Computed values

Within r2SCAN+rVV10, RhPoAt [#12] is found to have a DOS at E_F with SOC of 0.28 per eV per atom. WNb₃ [#225] was studied in r2SCAN meta-GGA, where its DOS at E_F with SOC equals 1.07 per eV per atom and its cohesive energy with SOC equals 6.68 eV atom⁻¹. SrLa2SnN [P4/mmm] was studied in r2SCAN+rVV10, where its DOS at E_F with SOC equals 0.44 per eV per atom. IrFe₂Si [#216] was studied in r2SCAN meta-GGA, where its DOS at E_F with SOC equals 0.39 per eV per atom and its cohesive energy with SOC equals 5.42 eV atom⁻¹. Al₃Ga₄AuCa₂ [#115] was studied in r2SCAN meta-GGA, where its DOS at E_F with SOC equals 0.22 per eV per atom. Within r2SCAN meta-GGA, OsPb₂O₅ [#71] is found to have a DOS at E_F with SOC of 0.38 per eV per atom. Hf3Ni12Ga [P4/mmm] was studied in r2SCAN meta-GGA, where its DOS at E_F with SOC equals 0.34 per eV per atom. Nb2Pd9Pt [P4/mmm] was studied in r2SCAN meta-GGA, where its DOS at E_F with SOC equals 0.36 per eV per atom.